Simulation summary

Ti2MoNi (P4/mmm, No. 123) was studied in rev-vdW-DF2, where its electronic density of states near the Fermi level (within about 0.2 eV) equals 0.923 states/eV per atom and its mean Fermi velocity ⟨vF⟩ equals 2.885 10⁵ m/s.

Within DD-r2SCANH, Gd2Si2O7 (C2/m) (at 5 GPa) is found to have a computed band gap of 7.8 eV.

hcp Cu (P63/mmc) was studied in TM, where its electronic density of states near the Fermi level (within about 0.2 eV) equals 0.326 states/eV per atom and its mean Fermi velocity ⟨vF⟩ equals 9.482 10⁵ m/s.

Within r2SCAN50, ZnGa2SnAs4 (I-42m, No. 121) is found to have a computed band gap of 3.1 eV.

Within r2SCAN+D3(BJ)-ATM, CsIrO2 (P-3m1, No. 164) (remark: without LO-TO splitting) is found to have a maximum zone-center phonon frequency (no LO-TO splitting) of 490 cm⁻¹.

Within revM06, CsPbBr3 (cesium lead bromide) (I4/mcm, No. 140) ((110)-plane biaxial strain: +1.6%) is found to have a computed band gap of 4.2 eV.

Within AM05, InGaTe2 (P4/mmm, No. 123) (at p = 6 GPa) is found to have a volume per atom of 25 Å3/atom.

Within PBEsol, W3MoN4 (Pm, No. 6) is found to have an E_f of -0.2 eV atom⁻¹.

Within HSE06, KRbRuS2Cl4 (I-4m2) is found to have a computed minimum direct band gap of 1.401 eV.

Sc2AlN3 (P-3m1, No. 164) ((0001) biaxial strain, ε∥ = -1.5%, ε⊥ = 0) was studied in GW (G₀W₀@HSE06), where its computed minimum direct band gap equals 3.245 eV.

hafnon (hafnium silicate) ((001)-plane biaxial strain: +3%) was studied in PET-OMat-S+D3(BJ) (machine-learned potential), where its strain energy equals 22.19 meV atom⁻¹ and its avg. in-plane stress (+ = tension) equals 10.22 GPa.

Within HSE06, FrIrF6 (R-3, No. 148) is found to have a volume per atom of 21 Å3/atom.

Within PBEsol, Na2LiRhH6 (P-3m1, No. 164) is found to have a volume per atom of 11 Å3/atom.

YNi2Ge2 (I4/mmm) was studied in HSE06, where its computed band gap equals 0.0 eV.

Ca3Ag2Cu (Cmmm, No. 65) was studied in PET-MAD-S 1.6 (machine-learned potential), where its E_f equals -0.2 eV atom⁻¹.

Within LDA, AgAl3Bi2Te2 (P-4m2, No. 115) (remark: doubtful: it includes the strain energy of another functional's geometry) is found to have an E_f of -0.1 eV atom⁻¹.

ZrPt2S3Se3 (P3m1) was studied in r2SCAN+D3(BJ), where its ρ_calc equals 7.159 g cm⁻³, its average nearest-neighbor distance equals 2.505 Å, its lattice parameter along the a axis equals 3.647 Å, its unit-cell edge length c equals 16.40 Å and its ⟨dNN⟩ (Zr site, 6-fold coordination) equals 2.662 Å.

Within PET-OMat-S (machine-learned potential), PbCdSnS3 (P3m1, No. 156) is found to have a min. optical phonon freq. at Γ (imag. as negative) of 43.88 cm⁻¹.

Within HSE12, Zr2NbIn (P4/mmm, No. 123) is found to have a computed band gap of 0.0 eV.

Hf2VS3Te3 (P3m1) was studied in r2SCAN+rVV10 (remark: without LO-TO splitting), where its maximum zone-center phonon frequency (no LO-TO splitting) equals 316 cm⁻¹.

Within SOGGA, Li2BaMg2Ge2 (R-3m) is found to have an electronic density of states near the Fermi level (within about 0.2 eV) of 0.144 states/eV per atom.

CsYIn2I4Br2 (P1) (-1% uniaxial strain along [001]) was studied in PET-OMat-S (machine-learned potential), where its volume per atom equals 49 Å3/atom.

Sc2TaNbO8 (C2, No. 5) was studied in sX-LDA (remark: doubtful: it includes the strain energy of another functional's geometry), where its mixing energy relative to ScTaO4 and ScNbO4 in the C2/c structure equals -0.328 meV atom⁻¹.

Within r2SCAN, BeZn3O4 (I-42m, No. 121) (remark: without LO-TO splitting) is found to have a maximum zone-center phonon frequency (no LO-TO splitting) of 673 cm⁻¹.